According to dielectric-dependent PBE0, the La0.9Ba0.1O1.45/4H-SiC interface (remark: a learned potential made the glass) has a computed insulator gap of 4.942 eV.
At the r2SCAN with HSE06 band edges level, AlV on amorphous ZrO2 (remark: a learned potential made the glass; doubtful) shows a hole barrier of 4.081 eV.
At the r2SCAN+rVV10 level, RbNdS2 (10-11) [R-3m] on a K2PtCl4 (111) [P4/mmm] substrate shows a work of separation of 0.49 J/m², a shortest distance across of 2.98 Å and an interface dipole of -0.28 eV.
At the r2SCAN+rVV10 level, F-43m GaP(110) on F-43m AlAs(110) (remark: this method missed its lab check) shows a conduction offset (film less substrate) of 0.10 eV.
According to r2SCAN+rVV10, Ca4As2O (001) [I4/mmm] on a GaP (110) [F-43m] substrate has a work of separation of 0.66 J/m², a shortest distance across of 2.31 Å and an interface dipole of -1.58 eV.
At the r2SCAN with HSE06 band edges level, the LaZn/GaN (000-1) metal-semiconductor junction (remark: this method failed its lab check) shows an electron barrier of 1.21 eV and a hole barrier of 1.94 eV.
According to dielectric-dependent PBE0, the Sr0.7Dy0.3O1.15/4H-SiC interface (remark: a learned potential made the glass; 4f levels left out) has a computed insulator gap of 4.455 eV.
At the r2SCAN+rVV10 with HSE06 band edges level, Pt (111) [Fm-3m] deposited on BiTaO4 (010) [Pnna] (remark: this method failed a lab check: a barrier's change between two metals on one substrate) shows an electron barrier of 2.61 eV and a hole barrier of 1.60 eV.
At the a dielectric-dependent hybrid + spin-orbit coupling level, the junction between KNbO3 and SrxPb1−xTiO3 (x = 0.5), pseudomorphic on KTaO3(001) shows a hole barrier from the first layer into the second of -0.869 eV, a computed first layer's gap of 2.902 eV and a computed second layer's gap of 2.618 eV.
According to dielectric-dependent PBE0, amorphous Lu2O3 on GaAs (remark: a learned potential made the glass; this method failed its lab check) has a computed insulator gap of 5.494 eV.
At the HSE06 with r2SCAN's spin-orbit shift level, a ZrS2/SnSe2 van der Waals heterostructure shows a computed lower sheet's gap of 1.452 eV and a computed upper sheet's gap of 1.981 eV.
At the r²SCAN level, interfacial indium impurity on silicon lattice sites, Y3Si5(0001) on Si(111) (0.65 × 10¹⁴ atoms per square centimeter) (remark: a nearly equal site gives another shift; the reference site may not be converged; an idealized interface; this method failed its lab check) shows a segregation energy (from the interior of Si) of -0.93 eV and a segregation energy (from the interior of Y3Si5) of 0.05 eV.